Computed values

## ZrTi2GeO8 [Cm], +1.5% shear strain between [100] and [010]
LDA results
theoretical band-gap energy: 2.52 eV